Calculated properties

[DFT (r2SCAN)] Sc3Ir7Si4 (C2/m): N(E_F) = 0.31 per eV per atom
[DFT (r2SCAN)] As2 Ni4 Y1 (#166): N(E_F) = 0.54 per eV per atom
[DFT (r2SCAN)] Hf3 S4 (#65): N(E_F) = 0.40 per eV per atom
[DFT (r2SCAN)] Sr2Pd3AuSi4 (P-4m2): N(E_F) = 0.50 per eV per atom
[DFT (r2SCAN)] Cr1 Nb6 Ru1 (#139): N(E_F) = 0.62 per eV per atom
[DFT (r2SCAN)] Co1 La4 Si1 (#2): N(E_F) = 0.78 per eV per atom
[DFT (r2SCAN)] In1 Rh4 Sc3 (#166): N(E_F) = 0.20 per eV per atom
[DFT (r2SCAN)] Al1 O1 Zr6 (#148): N(E_F) = 0.87 per eV per atom